| Formula | System | Theory | Remark | C_Q(²H) [MHz] | EFG asymmetry parameter η |
|---|---|---|---|---|---|
| low-density amorphous InGaZnO4 (4.75 g/cm³) | H atom (of a hydroxyl; nearest O at 0.966 and 2.39 Å; its O has Zn at 2.00 Å (which has 3 O), In at 2.20 Å (5 O), In at 2.36 Å (6 O)) at interstitial H (charge -1; as a hydroxyl; nearest metals Zn at 2.4 Å, In at 2.7 Å, In at 2.8 Å, Zn at 2.9 Å and In at 2.9 Å) | LAK on r²SCAN geometries | such values missed their lab check, which had only other elements; a learned potential made the glass; metals trap two of the electrons, and in HSE06 such forms are almost never as stable as charge +1; includes a lasting rearrangement of the glass | 0.304 | 0.02 |